At the r2SCAN level, orthorhombic BaN2Si(0 1 0) in Cmce shows a N2 adsorption energy (r2SCAN) of -0.17 eV, a NH3 adsorption energy (r2SCAN) of -0.56 eV and a r2SCAN adsorption energy difference (N2 minus NH3) of 0.39 eV.